First-principles data

formula; space group; case; theory; mean electron effective mass [m_e]; experimental value
TaSbO5; I4mm, No. 107; -; GGA-PBEsol; 0.93; -
α-quartz silicon dioxide; -; under biaxial strain of +1% in the (0001) plane; GGA-PBE; 0.81; SiO2 (amorphous): electron mass 0.5 m_e (film, tunnelling effective mass, thermally grown thin oxide, Fowler-Nordheim tunnelling)
CsCu2Br3; Cmcm, No. 63; +1% [010] uniaxial strain; GGA-PBEsol; 0.31; -
Ga2AlP2Sb; Cm, No. 8; -; GGA-PBE; 0.22; -